Computed values

DFT-PBE run on Re₂CoGa (Fm3̄m) (remark: doubtful: it includes the strain energy of another functional's geometry) finished: formation energy = 0.32 eV per atom
DFT-PBEsol run on Co₃Sn₂Se₂ (R3̄m) finished: formation energy = -0.28 eV per atom
DFT-r2SCAN run on TiHfC2 (P63mc) (remark: doubtful: it includes the strain energy of another functional's geometry) finished: formation energy = -0.51 eV per atom
DFT (LDA) run on SnSi5C3Ge3 (P3m1) (remark: doubtful: it includes the strain energy of another functional's geometry) finished: formation energy = 0.40 eV per atom
revPBE+D3(BJ) run on InGa₂AlSe₆ (R3) (remark: doubtful: it includes the strain energy of another functional's geometry) finished: formation energy = -0.53 eV per atom
DFT-PBE run on PbCdSe₂ (P3m1) finished: formation energy = -0.48 eV per atom
DFT-PBE run on IrAl₆ (I4/mmm) finished: formation energy = -0.27 eV per atom
MACE-MPA-0 (machine-learned potential) run on Pd₅NiGe₃ (Amm2) finished: formation energy = -0.50 eV per atom
DFT-r2SCAN run on CaPtZnGa (R3m) (remark: doubtful: it includes the strain energy of another functional's geometry) finished: formation energy = -0.71 eV per atom
DFT (LDA) run on YSc₂In₃N₆ (C2) (remark: doubtful: it includes the strain energy of another functional's geometry) finished: formation energy = -1.13 eV per atom
DFT-PBEsol run on Li₃FeN₂ (Ibam) finished: formation energy = -0.50 eV per atom
DFT (LDA) run on MgCd₄Te₅ (Imm2) (remark: doubtful: it includes the strain energy of another functional's geometry) finished: formation energy = -0.44 eV per atom
PBE+U run on SrMnF₅ (P2₁2₁2₁) finished: formation energy = -3.42 eV per atom
PET-OMAD-S (machine-learned potential) run on InGa3B2N6 (P3m1) finished: formation energy = -0.32 eV per atom
DFT-PBEsol run on PtNi₃Pd₂Si₂ (Pm) (remark: doubtful: it includes the strain energy of another functional's geometry) finished: formation energy = -0.50 eV per atom
vdW-DF-C09 run on YNbO₄ (Cmmm) (remark: doubtful: it includes the strain energy of another functional's geometry) finished: formation energy = -3.26 eV per atom
PBE+D3(BJ) run on Ga₆Se₅S (Cm) finished: formation energy = -0.59 eV per atom
MACE-MPA-0 (machine-learned potential) run on PtAgAu2 (P2/m) finished: formation energy = 0.00 eV per atom
PBE+U run on Cs2KMnF6 (I4/mmm) finished: formation energy = -3.01 eV per atom
DFT-r2SCAN run on VNbO4 (P21/c), spins ferromagnetic (remark: doubtful: it includes the strain energy of another functional's geometry) finished: formation energy = -2.85 eV per atom
TPSS run on Sn₂GeSi (Pmm2) (remark: doubtful: it includes the strain energy of another functional's geometry) finished: formation energy = 0.12 eV per atom
rVV10 run on SnBiSbTe4 (R3m) finished: formation energy = -0.21 eV per atom
DFT-r2SCAN run on YScGaN3 (Imm2) finished: formation energy = -1.32 eV per atom
DFT (LDA) run on MgZnS₂ (P4/mmm) finished: formation energy = -1.17 eV per atom